{"compound": "CuCl(110)", "system": "reaction Cu(dmpe)* + Cl* → Cu vacancy + CuCl(dmpe)(g) (dmpe = 1,2-bis(dimethylphosphino)ethane) at a top Cu atom (originally bonded to 3 Cl), 1.60 nm² cell", "method": "ωB97M-V//r2SCAN+rVV10", "remark": "not checked against measurements; the whole slab distorted, so it may not be the real surface", "etch product desorption energy [eV]": 2.90}
{"compound": "GaP", "system": "gold-for-gallium substitution (Au_Ga)", "method": "HSE06 hybrid DFT", "remark": "spin-orbit coupling matters here, and is left out; may be too deep; less sure for a partly filled d or f shell", "ε(0/-1) − E_v [eV]": 0.61, "E_c − ε(0/-1) [eV]": 1.65, "ε(-1/-2) − E_v [eV]": 1.14, "E_c − ε(-1/-2) [eV]": 1.12}
{"compound": "bare (10-10) surface of wurtzite ZnO", "system": "band of the Zn-O stretch of O bonded to Hf and three Zn (mixed with the motion of the slab's own bonds; one mode per cell) at the reacting site after the step HfCl4 → HfCl3* + Cl*, 1.3 nm² cell", "method": "r2SCAN+rVV10", "remark": "not checked against measurements; the product may have lower forms; less sure, as it couples to atoms that were held", "IR intensity per cell from the dynamic dipole normal to the surface [km/mol]": 0.2}
{"compound": "the reaction SiH3N(CH3)2* → SiH2N(CH3)2* + H* on Si-terminated C54-TiSi2(111) precovered with 8.8 CH3 per nm²", "system": "1.36 nm² cell", "method": "r2SCAN+rVV10//rev-vdW-DF2", "remark": "the same calculation in rev-vdW-DF2 missed its lab check on clean surfaces' barriers; the barrier may be far too high, as the path may not begin at the reactant's lowest pose; the surface itself rearranges; the layer rearranges into a higher form than its reference, and a lower one may exist; may include a further rebuilding of the surface; it binds differently on the clean surface", "change in apparent activation energy relative to the clean surface, both measured from the gas phase [eV]": 1.74}
{"compound": "*CH3CHNCH3 → *CH3CNCH3 + *H on Ni2Al3(10-11) (Al-terminated)", "method": "r2SCAN+rVV10//rev-vdW-DF2", "remark": "the same calculation in rev-vdW-DF2 missed its lab check", "reaction barrier measured from the adsorbed reactant [eV]": 0.58, "E_a,app (from the gas-phase reactant) [eV]": -1.84}
{"compound": "single Co adatom at a close-packed step on the Pd(100) surface", "method": "RPBE", "remark": "the slab's magnetism may be an artefact", "energy at the lower step edge relative to the terrace [eV]": -0.296}
{"compound": "4H-SiC", "system": "aluminum-magnesium pair (Al_Si–Mg_Si), 4H polytype, charge -1, spin 1, on the hexagonal site of Si and the quasi-cubic site of Si, about Cs symmetry, nucleus: Si with 4 C at 1.82 to 1.90 Å, 1.82 Å from the atom with the most spin, mean of 2 alike", "method": "r2SCAN on HSE06 geometries", "net spin within the atom's Voronoi cell [electrons]": 0.003}
{"compound": "H2 on the Al/Ru-terminated (110) surface of RuAl", "method": "r2SCAN+rVV10//rev-vdW-DF2", "remark": "the same calculation in rev-vdW-DF2 missed its lab check; the slab's lower magnetic state isn't used", "adsorption energy (negative values indicate binding) [eV]": -0.94}
{"compound": "Si(OEt)4 adsorbed on a free monolayer of MoS2, with one top S in 16 missing", "system": "coverage 0.72 per nm², intact", "method": "r2SCAN+rVV10", "shortest non-bonded adsorbate H to surface S distance [Å]": 2.84}
{"compound": "MgO", "space_group": "Fm-3m", "system": "Cr on Mg's site, charge +2, spin 1, about C2h symmetry", "method": "r2SCAN on HSE06 geometries", "net unpaired spin on all chromium atoms combined [electrons]": 1.96, "net unpaired spin on all magnesium atoms combined [electrons]": 0.01, "net unpaired spin on all oxygen atoms combined [electrons]": 0.03}
{"compound": "amorphous gallium zinc oxide with an atomic Ga:Zn ratio of 1:5", "system": "O atom (bonded to 4 Zn at 1.96 to 2.05 Å) (the higher in coupling of 2 such), defect-free, quenched sample 6", "method": "LAK on r2SCAN geometries", "remark": "such values missed their lab check; a learned potential made the glass", "¹⁷O quadrupole coupling C_Q (eQV_zz/h) [MHz]": -1.91}
{"compound": "amorphous gallium zinc oxide with an atomic Ga:Zn ratio of 5:1", "system": "H atom (of a hydroxyl; nearest O at 0.988 and 1.72 Å; its O has Ga at 1.92 Å (which has 5 O), Ga at 1.94 Å (4 O)) at an O vacancy holding two H (charge +2; as one H on metal and a hydroxyl; the missing O was bonded to 3 Ga; nearest metals Ga at 1.9 Å, Ga at 2.0 Å, Ga at 2.1 Å, Zn at 3.0 Å and Ga at 3.1 Å)", "method": "HSE06 on r2SCAN geometries", "remark": "such values missed their lab check, which had only other elements; a learned potential made the glass", "²H C_Q [MHz]": 0.220, "asymmetry η_Q of the quadrupole coupling tensor": 0.11}